Calculated properties

CCSD(T)//ωB97X-D3(BJ) gives homolytic Ag–allyl bond cleavage in gas-phase Ag(allyl) (remark: not checked against measurements) an energy required to break the bond at T = 0 K of 1.33 eV.
HSE06-D3(BJ)//r²SCAN+rVV10 with a CCSD(T) cluster correction predicts that the reaction SiH3CH3(g) + H* → SiH2CH3* + H2(g) (exchange with a surface group; the molecule's Si atom gives one of its own H atoms to the leaving group, and takes the surface's) at a surface Si atom on H/Si(110) (1.25 nm² cell) (remark: not checked against measurements; a lower path may exist) has an Ea (from the adsorbed state) of 2.75 eV, an ETS relative to the separated reactants of 2.51 eV, an activation barrier for the reverse reaction, starting from the adsorbed products of 2.59 eV and an overall kinetic barrier (largest E_later − E_earlier over all pairs of states, counting desorption) of 2.75 eV.
r²SCAN+rVV10//rev-vdW-DF2 gives solid Ti(C6H8N)(NMe2)2Cl (C6H8N has SMILES Cc1ccc(C)[n-]1) (molecular crystal, space group P21/c, 4 formula units per primitive cell) (remark: the same calculation in rev-vdW-DF2 missed its lab check on differences between like compounds) a static sublimation energy without vibrational contributions of 116.3 kJ/mol and an enthalpy of sublimation at 298 K, estimated as the static sublimation energy minus 2RT of 111.3 kJ/mol.
RPBE//rev-vdW-DF2 gives CH2OH* dissociation into CH2* and OH* on the N/Ti-terminated TiN(100) surface a barrier height from the adsorbed reactant to the transition state of 0.74 eV.
DFT (PBEsol) predicts that the step running along [1-210] that results from misorientation towards (10-10) on the (10-11) surface of Ru in P6_3/mmc (unreconstructed, terrace ending in a close pair of planes, one layer high, from the vicinal (30-32) surface with terraces 13.4 Å wide, lowest-energy edge termination in PBEsol, whose least coordinated atom is Ru with 8 neighbours, mean over the Ru atoms with 9 neighbours within 3.15 Å) has a displacement u⊥ from the bulk lattice site (normal to the vicinal plane, positive outwards) of -0.06 Å, an average relative bond-length change Δd/d_bulk of -0.9 % and a centre of the occupied d band (εd − EF) of -2.73 eV.
r2SCAN meta-GGA gives wurtzite-type GaN with lutetium substituted on 16.7% of the cation sites ((0001) film at +3% biaxial strain, one quasi-random Ga40Lu8N48 cell, single domain) (remark: not checked against measurements) an e33 of 1.84 C/m2, an e31 of -0.29 C/m2, an e15 of -0.10 C/m2 and an e31,f piezoelectric coefficient of a substrate-clamped film of -1.03 C/m2.
r²SCAN+rVV10 predicts that a free-standing (111) film of 8 cation layers cut from polar orthorhombic (Pca21) HfO2 (polar axis c, bare) (remark: the same calculation in HSE06 missed its lab check; the k-mesh can miss a band edge) has an IP (bulk VBM, P⁺ surface) of 5.57 eV and an IE from the bulk valence band edge (P⁻ face) of 9.25 eV.
optB88-vdW//rev-vdW-DF2 predicts that Rh(111): cyclo[CH2CH2CH2CH2CH]* → cyclo[CH2CH2CH2CHCH]* + H* (remark: not checked against measurements) has a ΔE_rxn (species adsorbed separately) of -0.41 eV.
PBE0-D3(BJ)//ωB97X-D3(BJ) gives gaseous OsOF4⁻ (doublet, anion of: tetrafluorooxoosmium) a quartet-state electronic energy with respect to the doublet state of 0.08 eV.
rev-vdW-DF2 predicts that single Bi atom on freestanding 1H-NbS2 monolayer with an S divacancy formed by removing the top and bottom S atoms of one column (remark: the same calculation in r2SCAN+rVV10 missed its lab check) has an adsorption energy at the most stable site, relative to the isolated atom (positive = bound) of 3.40 eV, an energy of the transition state for crossing the sheet, with the free atom as zero of -1.30 eV, an adsorption energy at the most stable site relative to bulk Bi, negative if more stable than the bulk of -0.62 eV, an energy of the penetration transition state referenced to bulk Bi of 1.48 eV, a ΔE at the most stable site, relative to an adatom on the defect-free sheet of -0.56 eV and a transition-state energy of through-layer migration, adatom on the pristine layer as reference of 1.54 eV.
ωB97M-V//ωB97X-D3(BJ) predicts that the gas-phase unimolecular decomposition of the BClBr cation to BCl + Br⁺ (remark: not checked against measurements) has an energy of dissociation at 0 K of 7.13 eV.
ωB97M-V//r²SCAN+rVV10 predicts that the reaction Al* + 3 F* + SiH4(g) → AlHF2(g) + SiH3F(g) at the added Al atom (originally bonded to 5 F) on alpha-AlF3 (01-12) slab with one surplus AlF3 formula unit on the surface (1.92 nm² cell) (remark: r2SCAN+rVV10 missed its lab check on which materials etch) has a total reaction energy per atom removed of 3.72 eV.